Simulation summary

Calculations on Mg2CdHgTe4 in Pm with DFT (LDA) (remark: doubtful: it includes the strain energy of another functional's geometry) yield an energy of formation of -0.5 eV per atom. Calculations on BeMg3Te3S in #8 with DFT-PBEsol yield an energy of formation of -0.8 eV per atom. With N12, we obtain for Cs2ZnSiTe4 in #121 an energy of formation of -0.5 eV per atom. Calculations on ZnYSn2 in #139 with DFT-HSE06 yield an energy of formation of -0.4 eV per atom. Calculations on Au3SbSe4 in #215 with DFT (LDA) yield an energy of formation of 0.2 eV per atom. Calculations on Hf2GaSi3 in R-3m with optB88-vdW yield an energy of formation of 0.0 eV per atom. Calculations on CGeSi3 in #160 with r²SCAN+rVV10 yield an energy of formation of 0.4 eV per atom. Calculations on SrCd2O3 in #65 with DFT-PBEsol yield an energy of formation of -1.4 eV per atom.